Q: What does MACE-MPA-0 (machine-learned potential) give for a neutral Pd monovacancy (V(Pd)) in monoclinic Pd2Au2AgCu2 in C2/m, #12 (28-atom cell, from the pure elements)?
A: The formation energy is 0.99 eV.